formula	case	functional	Ba 6s share of the orbital emptied by vertical ionization [%]	share of the orbital emptied by vertical ionization that lies outside the free atoms' occupied shells [%]	root-mean-square radius of the orbital emptied by vertical ionization [Å]
gaseous BaF	name: barium monofluoride	ωB97M-V//ωB97X-D3(BJ)	88	11	2.7